Relaxed structures from a DFT study of Ga on As's site next to a vacancy of As in GaAs (F-43m)

They can include metastable forms, forms that only their symmetry keeps from distorting, and reference structures, such as a clean host or a free molecule. Many lattices were held, and may come from another functional. Learned potentials proposed many of the starting structures, and made any amorphous part.

A supercell with the defect (106 As and 109 Ga atoms, charge +2, net moment 1 μB), relaxed in HSE06:
215
Lattice="0 0 -17.0037 17.0042 0 0 0 -17.0043 0" pbc="T T T"
Ga 11.311 -16.995 -16.971
Ga 0.025 -16.931 -16.969
Ga 2.852 -14.151 -16.99
Ga 8.495 -14.171 -16.991
Ga 14.134 -14.101 -16.964
Ga 0.006 -11.325 -16.995
Ga 5.678 -11.328 -16.994
Ga 11.317 -11.325 -16.991
Ga 2.844 -8.507 -16.993
Ga 8.505 -8.499 -16.998
Ga 14.166 -8.512 -16.992
Ga 0.012 -5.707 -16.966
Ga 5.675 -5.683 -17.001
Ga 11.339 -5.668 -16.998
Ga 14.224 -2.861 -16.979
Ga 8.49 -2.836 -17
Ga 5.649 -0.013 -16.987
As 7.078 -15.593 -15.584
As 12.755 -15.584 -15.582
As 1.434 -15.544 -15.555
As 9.916 -12.756 -15.582
As 4.262 -12.738 -15.574
As 15.594 -12.73 -15.566
As 1.423 -9.919 -15.578
As 7.092 -9.914 -15.579
As 12.745 -9.921 -15.579
As 4.258 -7.092 -15.58
As 9.92 -7.078 -15.583
As 15.58 -7.107 -15.569
As 1.433 -4.283 -15.576
As 7.082 -4.253 -15.586
As 12.762 -4.251 -15.586
As 4.221 -1.456 -15.618
As 9.911 -1.427 -15.577
As 15.62 -1.413 -15.595
Ga 8.494 -17.002 -14.164
Ga 5.672 -14.17 -14.166
Ga 11.329 -14.167 -14.162
Ga 2.844 -11.327 -14.161
Ga 8.501 -11.335 -14.165
Ga 14.162 -11.325 -14.156
Ga 0.006 -8.511 -14.156
Ga 5.673 -8.502 -14.165
Ga 11.331 -8.5 -14.167
Ga 2.838 -5.686 -14.16
Ga 8.498 -5.667 -14.17
Ga 14.172 -5.675 -14.166
Ga 0.025 -2.852 -14.179
Ga 5.654 -2.828 -14.184
Ga 11.338 -2.84 -14.17
Ga 2.853 -0.015 -14.187
Ga 14.18 0 -14.174
Ga 0.005 -14.144 -14.147
As 4.253 -15.596 -12.759
As 9.917 -15.588 -12.752
As 15.592 -15.586 -12.759
As 7.091 -12.754 -12.751
As 12.751 -12.755 -12.751
As 9.918 -9.919 -12.752
As 7.086 -7.083 -12.751
As 12.749 -7.086 -12.753
As 4.253 -4.254 -12.756
As 9.916 -4.251 -12.756
As 15.594 -4.252 -12.762
As 1.427 -1.42 -12.764
As 7.08 -1.423 -12.758
As 12.755 -1.417 -12.762
As 1.429 -12.74 -12.739
As 4.257 -9.912 -12.745
As 15.587 -9.92 -12.745
As 1.421 -7.095 -12.742
Ga 0.019 -17.001 -11.36
Ga 14.164 -2.847 -11.359
Ga 5.675 -17.002 -11.343
Ga 2.848 -14.171 -11.343
Ga 8.503 -14.168 -11.336
Ga 14.17 -14.173 -11.345
Ga 0.007 -11.329 -11.335
Ga 5.673 -11.336 -11.338
Ga 11.332 -11.336 -11.337
Ga 2.841 -8.499 -11.332
Ga 8.499 -8.504 -11.339
Ga 14.164 -8.506 -11.341
Ga 0.005 -5.667 -11.345
Ga 5.668 -5.666 -11.339
Ga 11.327 -5.675 -11.343
Ga 2.838 -2.837 -11.347
Ga 8.493 -2.84 -11.344
Ga 11.336 0.001 -11.345
As 15.59 -1.419 -9.955
As 1.423 -15.59 -9.925
As 7.086 -15.587 -9.922
As 12.751 -15.587 -9.921
As 4.257 -12.755 -9.925
As 9.919 -12.754 -9.919
As 15.579 -12.748 -9.933
As 1.423 -9.916 -9.927
As 7.085 -9.919 -9.92
As 12.75 -9.92 -9.921
As 4.254 -7.079 -9.917
As 9.917 -7.086 -9.922
As 15.594 -7.093 -9.935
As 1.422 -4.252 -9.92
As 7.083 -4.251 -9.919
As 12.751 -4.253 -9.929
As 4.261 -1.426 -9.928
As 9.909 -1.412 -9.932
Ga 14.188 -0.013 -8.553
Ga 2.867 -16.994 -8.527
Ga 5.676 -14.166 -8.51
Ga 11.333 -14.17 -8.506
Ga 0.02 -14.138 -8.538
Ga 2.847 -11.323 -8.523
Ga 8.501 -11.336 -8.506
Ga 14.168 -11.335 -8.51
Ga 0.002 -8.511 -8.516
Ga 5.672 -8.499 -8.507
Ga 11.327 -8.509 -8.511
Ga 2.84 -5.667 -8.498
Ga 8.495 -5.675 -8.511
Ga 14.154 -5.703 -8.538
Ga 11.303 -2.852 -8.535
Ga 5.667 -2.839 -8.499
Ga 16.995 -2.821 -8.549
Ga 8.494 0.001 -8.503
As 4.257 -15.583 -7.084
As 9.918 -15.586 -7.087
As 15.553 -15.56 -7.107
As 7.088 -12.754 -7.088
As 12.747 -12.751 -7.094
As 1.419 -12.725 -7.107
As 4.26 -9.919 -7.095
As 9.917 -9.921 -7.087
As 15.583 -9.918 -7.1
As 1.426 -7.107 -7.104
As 7.084 -7.084 -7.086
As 12.747 -7.094 -7.091
As 9.908 -4.253 -7.088
As 15.638 -4.295 -7.114
As 4.25 -4.249 -7.074
As 1.451 -1.466 -7.096
As 7.075 -1.417 -7.083
As 12.731 -1.381 -7.109
Ga 0.325 -16.69 -5.958
Ga 13.87 -3.159 -5.97
Ga 8.494 -14.173 -5.669
Ga 2.876 -14.098 -5.708
Ga 14.182 -14.114 -5.656
Ga 0.011 -11.308 -5.685
Ga 5.683 -11.323 -5.677
Ga 11.329 -11.335 -5.671
Ga 2.846 -8.511 -5.672
Ga 8.497 -8.505 -5.675
Ga 14.158 -8.524 -5.68
Ga 0.01 -5.749 -5.658
Ga 5.67 -5.674 -5.665
Ga 11.3 -5.703 -5.685
Ga 8.478 -2.847 -5.673
Ga 5.663 0.001 -5.658
Ga 11.285 -0.014 -5.651
Ga 2.858 -2.858 -5.609
As 12.731 -15.561 -4.286
As 9.905 -12.748 -4.259
As 15.58 -12.7 -4.258
As 1.426 -9.918 -4.252
As 7.094 -9.919 -4.251
As 12.737 -9.917 -4.255
As 4.268 -7.11 -4.256
As 15.584 -7.134 -4.255
As 1.417 -4.327 -4.274
As 7.081 -15.585 -4.247
As 1.465 -15.492 -4.232
As 4.273 -12.729 -4.246
As 9.903 -7.093 -4.243
As 7.073 -4.251 -4.245
As 12.727 -4.294 -4.205
As 4.241 -1.405 -4.215
As 9.881 -1.418 -4.249
Ga 16.99 -14.091 -2.852
Ga 8.477 -17 -2.816
Ga 2.859 -16.926 -2.803
Ga 5.694 -14.141 -2.83
Ga 11.301 -14.138 -2.815
Ga 2.844 -11.325 -2.829
Ga 8.505 -11.328 -2.828
Ga 14.154 -11.308 -2.824
Ga 0.015 -8.519 -2.819
Ga 5.682 -8.51 -2.828
Ga 11.322 -8.511 -2.832
Ga 14.177 -5.751 -2.825
Ga 2.871 -5.705 -2.821
Ga 8.492 -5.666 -2.83
Ga 5.655 -2.849 -2.81
Ga 11.288 -2.822 -2.844
Ga 0.229 -3.022 -2.595
Ga 13.881 -16.692 -2.51
As 9.914 -15.59 -1.413
As 4.289 -15.541 -1.404
As 15.612 -15.498 -1.374
As 1.427 -12.74 -1.408
As 7.102 -12.738 -1.407
As 12.734 -12.727 -1.416
As 4.26 -9.917 -1.41
As 9.914 -9.916 -1.412
As 15.586 -9.919 -1.409
As 1.424 -7.097 -1.411
As 7.093 -7.091 -1.413
As 12.734 -7.11 -1.408
As 4.257 -4.276 -1.397
As 9.917 -4.252 -1.412
As 15.559 -4.333 -1.414
As 12.741 -1.467 -1.383
As 7.072 -1.419 -1.409
Ga 1.395 -1.33 -1.449
Ga 2.748 -2.84 -0.077
